Simulation summary

Crystal & Case & Theory & Remark & net growth per cycle (GPC) of Rh at 100 °C [atoms/nm²] \\
\hline
AB-type thermal ALD of Rh on the Rh(111) surface (A = Rh(hfac)(CO)2, B = HCOOH) & doses: 10 Pa for 2 s then 100 Pa for 10 s, with 5 s purges, hfac: hexafluoroacetylacetonate & a mean-field microkinetic model on rev-vdW-DF2 (worse than guessing on published processes) & this model missed its lab check; the model has no sink for the precursor's carbon, so any that stays limits growth; no growth of Rh, with solid C favoured; that may be false, as this functional puts deposition too far uphill & 0.00 \\